compound & symmetry & case & functional & remark & result \\
\hline
Sc4GaN5 & C2/m & - & GGA-PBEsol & - & formation energy -1.68 eV/atom \\
monoclinic Ru$_{3}$Ga$_{4}$(001) surface & C2/m & 4.8-Å-thick slab & GGA-PBE & - & work function 4.22 eV \\
rhombohedral In$_{2}$Ga$_{2}$AlAs$_{5}$ & R3m & - & PET-OMAD-S (machine-learned potential) & - & elastic constant C44 25.87 GPa; Poisson's ratio (Hill average) 0.282; Vickers hardness (empirical estimate) 4.536 GPa; longitudinal speed of sound in a polycrystal 4.396 km/s; transverse speed of sound in a polycrystal 2.421 km/s; elastic Debye temperature 274.8 K \\
Al$_{4}$In$_{2}$TeSe$_{3}$S$_{2}$ & - & 2D form & r²SCAN+D4 & doubtful & electron affinity 3.80 eV \\